With HSE06, we obtain for the Se$_{Si}$–Te$_{Si}$ center in diamond cubic elemental silicon (net spin 0 μB at charge +2 and 1 μB at charge +1) (remark: such values missed their lab check) an emission linewidth at 0 K for electron capture by the +2 charge state of 0.06 eV and a free-to-bound emission linewidth at 0 K (hole capture in charge state +1) of 0.06 eV.
Calculations on the Va$_{C}$–H$_{i}$ center in diamond (carbon) (net spin 2 μB at charge -1 and 1 μB at charge -2) with HISS (remark: such values missed their lab check) yield an emission linewidth at 0 K for electron capture by the -1 charge state of 0.26 eV and a free-to-bound emission linewidth at 0 K (hole capture in charge state -2) of 0.27 eV.
With HISS, we obtain for the B$_{Si}$–Va$_{N}$ center in beta-trisilicon tetranitride (on the N site with 3 Si neighbours at a mean 1.73 Å, net spin 1 μB at charge +1 and 0 μB at charge 0) (remark: one charge is never the lowest (negative U); such values missed their lab check) an emission linewidth at 0 K for electron capture by the +1 charge state of 0.69 eV.
With HSE06, we obtain for the Sb$_{Ga}$ defect in beta-gallia [C2/m, No. 12] (on the Ga site with 6 O neighbours at a mean 2.00 Å, net spin 0 μB at charge +2 and 1 μB at charge +1) (remark: one charge is never the lowest (negative U); the host also self-traps holes; such values missed their lab check) a free-to-bound emission linewidth at 0 K (hole capture in charge state +1) of 0.67 eV.
With DD-r2SCAN, we obtain for the Ir$_{In}$ defect in bixbyite indium sesquioxide (on the In site with 6 O neighbours at a mean 2.18 Å, net spin 3 μB at charge +3 and 2 μB at charge +2) (remark: such values missed their lab check) an emission linewidth at 0 K for electron capture by the +3 charge state of 0.41 eV.
Calculations on the N$_{O}$ defect in cubic scandium(III) oxide (net spin 1 μB at charge +4 and 2 μB at charge +3, in a metastable form at charge +3) with DD-r2SCAN (remark: it has rearranged away from the named sites; one charge is never the lowest (negative U); such values missed their lab check) yield an emission linewidth at 0 K for electron capture by the +4 charge state of 0.56 eV and a free-to-bound emission linewidth at 0 K (hole capture in charge state +3) of 0.58 eV.
Calculations on the Va$_{Al}$ defect in rhombohedral lanthanum aluminum oxide [R$\bar{3}$c, No. 167] (net spin 1 μB at charge 0 and 0 μB at charge -1) with HISS (remark: the same atoms are lower as another defect; one charge is never the lowest (negative U); such values missed their lab check) yield an emission linewidth at 0 K for electron capture by the 0 charge state of 0.53 eV.
With DD-r2SCAN, we obtain for the Ni$_{Zn}$ defect in wurtzite zinc monoxide (net spin 3 μB at charge +1 and 2 μB at charge 0) (remark: such values missed their lab check) an emission linewidth at 0 K for electron capture by the +1 charge state of 0.57 eV.
With r2SCAN, we obtain for the Pt$_{Zr}$ defect in monoclinic zirconium oxide (net spin 1 μB at charge -3 and 0 μB at charge -4, in a metastable form at charge -3) (remark: it has rearranged away from the named sites; one charge is never the lowest (negative U); the host also self-traps holes; such values missed their lab check) a free-to-bound emission linewidth at 0 K (hole capture in charge state -4) of 0.41 eV.
With DD-r2SCAN, we obtain for the W$_{i}$ defect in m-hafnium dioxide (net spin 1 μB at charge +3 and 0 μB at charge +2) (remark: such values missed their lab check) an emission linewidth at 0 K for electron capture by the +3 charge state of 0.46 eV.
Calculations on the N$_{O}$–Sn$_{In}$ center in indium gallium zinc oxide (InGaZnO$_4$) [P2/m, No. 10] (with its cations ordered, on the In site with 6 O neighbours at a mean 2.19 Å and the O site with 1 Ga + 3 In neighbours at a mean 2.15 Å, net spin 1 μB at charge +1 and 0 μB at charge 0) with DD-r2SCAN (remark: the pair isn't bound at some charges; such values missed their lab check) yield an emission linewidth at 0 K for electron capture by the +1 charge state of 0.51 eV.
Calculations on Fe on Ti's site in anatase TiO2 [I41/amd] (net spin 5 μB at charge -1 and 4 μB at charge -2) with r2SCAN (remark: one charge would lose its carrier to a band; depends on the cell's size; the host also self-traps holes; such values missed their lab check) yield a free-to-bound emission linewidth at 0 K (hole capture in charge state -2) of 0.40 eV.
Calculations on the N$_{O}$ defect in rutile germanium oxide (net spin 1 μB at charge +4 and 0 μB at charge +3, in a metastable form at charge +3) with HSE06 (remark: it has rearranged away from the named sites; the same atoms are lower as another defect; one charge is never the lowest (negative U); such values missed their lab check) yield an emission linewidth at 0 K for electron capture by the +4 charge state of 0.72 eV.
With HISS, we obtain for the Ni$_{La}$ defect in hexagonal lanthanum(III) oxide (net spin 2 μB at charge -1 and 1 μB at charge -2, in a metastable form at charge -2) (remark: it has rearranged away from the named sites; one vibration describes it poorly; the host also self-traps holes; such values missed their lab check) a free-to-bound emission linewidth at 0 K (hole capture in charge state -2) of 0.41 eV.
With r2SCAN, we obtain for the Bi$_{Si}$ defect in sinoite (disilicon dinitride oxide) (net spin 0 μB at charge +1 and 1 μB at charge 0) (remark: such values missed their lab check) an emission linewidth at 0 K for electron capture by the +1 charge state of 0.52 eV.
With DD-r2SCAN, we obtain for the Mn$_{Ga}$–Va$_{N}$ center in wurtzite gallium mononitride (net spin 4 μB at charge +1 and 5 μB at charge 0, in a metastable form at charge +1) (remark: such values missed their lab check) an emission linewidth at 0 K for electron capture by the +1 charge state of 0.44 eV.
Calculations on interstitial N in HfZrO4 [Pc] (net spin 0 μB at charge +3 and 1 μB at charge +2, in a metastable form at charge +3) with HSE06 (remark: such values missed their lab check) yield an emission linewidth at 0 K for electron capture by the +3 charge state of 0.51 eV.
Calculations on the Mg$_{Si}$–Va$_{Si}$ center in 4H-carborundum (on the hexagonal site of Si and the quasi-cubic site of Si, net spin 2 μB at charge -2 and 3 μB at charge -3) with HSE06 (remark: the same atoms are lower as another defect; the spin is unsure; may be a broken-symmetry spin state; the pair isn't bound at some charges; such values missed their lab check) yield an emission linewidth at 0 K for electron capture by the -2 charge state of 0.32 eV and a free-to-bound emission linewidth at 0 K (hole capture in charge state -3) of 0.32 eV.
Calculations on the Se$_{As}$–H$_{i}$ center in cubic gallium monoarsenide (net spin 0 μB at charge +2 and 1 μB at charge +1, in a metastable form at charge +1) with HSE06 (remark: one charge is never the lowest (negative U); the pair isn't bound at some charges; such values missed their lab check) yield a free-to-bound emission linewidth at 0 K (hole capture in charge state +1) of 0.19 eV.
Calculations on vanadium substituting for Sn in rutile tin(IV) oxide (net spin 0 μB at charge +1 and 1 μB at charge 0) with HISS (remark: such values missed their lab check) yield an emission linewidth at 0 K for electron capture by the +1 charge state of 0.59 eV.
Calculations on the S$_{O}$–Li$_{i}$ center in quartz (silicon(IV) oxide) [P3$_2$21, No. 154] (net spin 1 μB at charge 0 and 0 μB at charge -1) with DD-r2SCAN (remark: one charge is never the lowest (negative U); such values missed their lab check) yield an emission linewidth at 0 K for electron capture by the 0 charge state of 0.62 eV and a free-to-bound emission linewidth at 0 K (hole capture in charge state -1) of 0.71 eV.
Calculations on the Va$_{Ga}$ defect in zinc-blende gallium monophosphide (net spin 1 μB at charge -2 and 0 μB at charge -3) with r2SCAN (remark: such values missed their lab check) yield an emission linewidth at 0 K for electron capture by the -2 charge state of 0.17 eV.
With r2SCAN, we obtain for B on Al's site next to interstitial H in wurtzite AlN [P63mc] (net spin 1 μB at charge 0 and 0 μB at charge -1, in a metastable form at charge -1) (remark: one charge is never the lowest (negative U); such values missed their lab check) a free-to-bound emission linewidth at 0 K (hole capture in charge state -1) of 0.76 eV.
Calculations on Na on Al's site in alpha-Al2O3 [R-3c] (net spin 2 μB at charge +2 and 3 μB at charge +1, in a metastable form at charge +1) with HSE06 (remark: the spin is unsure; a lower electronic state was found; such values missed their lab check) yield an emission linewidth at 0 K for electron capture by the +2 charge state of 1.54 eV.